Compound & Symmetry & Functional & Result & observed \\
\hline
Ca2Zr3Ge4 & P41212 & r2SCAN & bulk modulus B 90 GPa & - \\
CsAg2Te2 & I4/mmm & r2SCAN & computed band gap 0.00 eV & - \\
rhombohedral K4HgCdTe2(0001) slab & R-3m & r²SCAN+rVV10 & ionization potential 3.65 eV & - \\
2H-NbS2 & - & HSE06 & computed band gap 0.53 eV & band gap 0 eV (2H, a metal, no gap) \\